DFT results

HSE predicts that Au substituting for Cd (site 1 of 3) in Cd3Zn2S4Te (C2) (1 in 9) (remark: doubtful: a missing or small moment may come from starting with too little spin, or none) has a total spin moment per cell of 0.000 μB and a maximum site-projected spin moment of 0.000 μB.
HSE predicts that the point defect Zn_{Ga} in tetragonal NbAgGa₂ (P4/mmm) (1 in 16) has a substitution energy E_sub of 0.16 eV.
MS-PBEl gives Rb3Na2AuSb2 (R-3m) a computed Eg^dir of 1.608 eV.
HISS+SOC predicts that the (010) surface plane of monoclinic Cs₂TiF₄Cl₂ (C2/m) (13.7 Å film) has a computed band-gap energy of 5.48 eV.
r²SCAN gives the point defect V_{In}× (site 2 of 2) in tetragonal Ti₁₂PtIn₃ (P4/mmm) (32-atom cell, from the pure elements) an energy of formation of 3.82 eV.
BLYP gives orthorhombic Pd₂Cu₇AlSn₂ (Imm2) (remark: doubtful: it includes the strain energy of another functional's geometry) an enthalpy of formation of -0.02 eV per atom.
r²SCAN predicts that the (001) surface plane of orthorhombic Sr₂Ga₃ (Cmcm) (4.3 Å film) has a N(E) within ~0.2 eV of EF of 0.427 states/eV per atom.
TASK gives the (010) surface plane of orthorhombic IrAsTe (Pca2₁) (6.2 Å film) an ionization energy of 5.14 eV.
HSE predicts that the point defect Mg_{Au}× in rhombohedral Mg₄Au₂Sn (R3̄m) (28-atom cell) has a N(E) within ~0.4 eV of EF of 0.278 states/eV per atom.
r2SCAN+D3(BJ) gives orthorhombic CaPdCd (Pnma) a N(E) within ~0.4 eV of EF of 0.400 states/eV per atom.
HSE06+D3(BJ) gives the point defect V_{S}× (site 3 of 7) in monoclinic TiMo₃S₇Se (Pm) (24-atom cell, from the pure elements) (remark: doubtful: it includes the strain energy of another functional's geometry) an energy of formation of 2.91 eV.
vdW-DF3-opt2 predicts that the point defect Hf_{Sc} in rhombohedral Sc₃C₂ (R3̄c) (1 in 18) (remark: doubtful: the cells may differ in a second way, such as a distortion that only some of them made, so their differences needn't come from the stated change) has a N(E) within ~0.4 eV of EF of 0.641 states/eV per atom.